Calculated properties

Crystal	Symmetry	Case	Method	Remark	Result
CdAg3	Pm-3m, #221	in the Ag3In lattice	PBEsol	without LO-TO splitting	highest zone-center phonon frequency 153 cm⁻¹
ordered Sn0.25Si0.75O2	P-4, #81	-	HSE06	-	calculated smallest direct gap 5.907 eV